DFT results

SrZn2Al2 in I4/mmm, (100) surface, 6.3 Å film by TM → computed band gap 0.0 eV
Ti₂Pd₃(010) in Cmcm, film 9.4 angstroms in thickness by r2SCAN (remark: doubtful) → computed band gap 0.0 eV
Ni₃PdAu₃In₂ in Cm by HSEsol → computed band gap 0.0 eV
Ag₂CdGeS₂Se₂ in Fmm2 by HSE06 → computed band gap 1.2 eV